Formula & Space group & System & Method & Remark & Result \\
\hline
B$_{2}$C$_{2}$HgLi & P$\bar{3}$m1, no. 164 & - & rVV10 & - & average volume per atom 10.8 Å3/atom \\
CdCo$_{4}$O$_{5}$ & Cm, no. 8 & - & PET-OMat-S (machine-learned potential) & - & average volume per atom 13.1 Å3/atom \\
BaLiO$_{6}$ScTe & F$\bar{4}$3m, no. 216 & - & PBE & without LO-TO splitting & maximum zone-center phonon frequency (no LO-TO splitting) 725 1/cm \\
NbP$_{2}$Ru & P3m1, no. 156 & under 6 GPa pressure & PBE & - & average volume per atom 17.1 Å3/atom \\
PbSiO$_{3}$ (lead metasilicate) & Pm$\bar{3}$m, no. 221 & +4.5% shear deformation between [001] and [110] & PBE & - & theoretical bandgap energy 1.52 eV \\
CsMnCl$_{3}$ (cesium manganese trichloride) & R$\bar{3}$m, no. 166 & - & PBE & not the ground state & largest atomic spin magnetic moment 4.446 μB \\
CHf$_{3}$N$_{3}$V & Amm2, no. 38 & +4.5% shear deformation between [010] and [001] & PBE & - & mean density of states in a window of roughly ±0.2 eV centred on E$_{F}$ 0.365 states/eV per atom; spin polarization near the Fermi level 13.35 %; largest atomic spin magnetic moment 0.928 μB; strain energy 10.83 meV atom⁻¹; τ 6.726 GPa \\
AuCu6 & R-3m & - & PBEsol & - & average volume per atom 12.4 Å3/atom \\
Cd2InN & Cmcm & - & PET-MAD-S 1.6 (machine-learned potential) & doubtful: it relaxed to a cell whose proportions differ from the given one's by over 8% & formation energy 0.33 eV per atom \\
Ba$_{6}$LiN$_{2}$Na & P$\bar{6}$m2, no. 187 & (0001) plane strained biaxially by +3% & MACE-MPA-0 (machine-learned potential) & - & strain energy 5.191 meV atom⁻¹; mean biaxial stress (tension positive) 0.608 GPa \\
Nb$_{3}$P$_{4}$Ta & C2, no. 5 & - & PBEsol & - & minimum distance from Nb to its nearest neighbors 2.513 Å; maximum first-shell bond length around niobium 2.526 Å \\
STe$_{2}$Zn$_{3}$ & I$\bar{4}$m2, no. 119 & - & MACE-MPA-0 (machine-learned potential) & - & elastic stiffness constant C$_{44}$ 28.98 GPa; ν$_{H}$ 0.308; longitudinal wave velocity of the polycrystalline aggregate 3.889 km s⁻¹; polycrystalline shear wave velocity 2.048 km s⁻¹; elastic Debye temperature θ$_{D}$ 228.5 K \\
Ge$_{2}$HfO$_{6}$Ti & Fm$\bar{3}$m, no. 225 & - & r2SCAN & doubtful & reciprocal of the direction-averaged inverse hole effective mass 1.530 m0 \\
Fe$_{3}$ErBC$_{2}$ & P6$_{3}$/mmc, hexagonal & - & PBE & - & a-axis lattice constant 3.317 Å; length of lattice vector c 16.10 Å \\
AsIn$_{6}$N$_{5}$ & Cm, no. 8 & - & r2SCAN & - & theoretical bandgap energy 0.00 eV \\
CrS$_{4}$W & P$\bar{6}$m2, no. 187 & - & rVV10 & - & formation energy -0.82 eV per atom \\
Cu$_{2}$GaMnSe$_{4}$ & I$\bar{4}$, no. 82 & +1% axial strain in the [001] direction & MACE-MPA-0 (machine-learned potential) & - & average volume per atom 22.8 Å3/atom \\
Hf3TiO8 & P-4m2 & - & r2SCAN & - & theoretical minimum direct band gap 2.707 eV \\
In3AlP3As & P3m1 & - & GFN1-xTB (tight binding) & - & average volume per atom 25.3 Å3/atom \\
As$_{3}$GaIn$_{2}$ & P3m1, no. 156 & P3m1 ordering, 17% unlike pairs & PET-OMat-S (machine-learned potential) & - & energy measured from that of the P3m1 ordering with an unlike-pair fraction of 33% 0.213 meV atom⁻¹ \\
TiCr3N4 & Pm-3m & - & PET-OMat-S (machine-learned potential) & not the ground state; without LO-TO splitting & maximum zone-center phonon frequency (no LO-TO splitting) 524 1/cm \\
PbO (lead monoxide) & P4/nmm, no. 129 & keeping the SnO lattice & rev-vdW-DF2 & - & average distance from each atom to its closest neighbor 2.289 Å; ⟨d$_{NN}$⟩ (Pb site, 4-fold coordination) 2.289 Å \\
Li$_{2}$MoO$_{6}$Sn & R$\bar{3}$, no. 148 & (0001) plane strained biaxially by -3% & LDA & - & theoretical bandgap energy 2.46 eV \\
GaInSe$_{2}$ & R3m, no. 160 & +3% axial strain in the [1$\bar{1}$00] direction & PET-OMAD-S+D3(BJ) (machine-learned potential) & without LO-TO splitting & maximum zone-center phonon frequency (no LO-TO splitting) 264 1/cm \\